DFT results

Sc2PTe2 (R-3m, no. 166) was studied in r2SCAN+D3(BJ), where its density of states within about 0.2 eV of the Fermi level equals 0.457 states/eV per atom.